Simulation summary

Within HSE06+D3, a free-standing 2D crystal of Mo2SSeTe2 in Cm (1-layer-thick film) is found to have a calculated band gap of 1.84 eV.

Y2SbTe in P4/mmm was studied in PET-OMAD-S (machine-learned potential), where its E_f equals -1.34 eV atom⁻¹.